Calculated properties

crystal; space group; case; functional; calculated energy gap [eV]
KAsSe₃; Immm; -; HSE06; 1.12
Se2S; P21; -1.2% biaxial strain in the (001) plane; DD-PBE0; 2.54
GaAl2N2As; P3m1; +1.5% biaxial strain in the (10-10) plane; N12; 0.00
SrPtSb; P6₃/mmc; -; HSE06; 0.00
MgHg₃S₂TeSe; Pm; -; HSEsol; 0.33
C₄H₄N₈; P2₁/c; at 2 GPa; HISS; 3.68
Rb₂CdGeSe₄; I4̄; -; LDA; 1.37
Cd₃PbS₄; Pm3̄m; -; HSE06; 0.00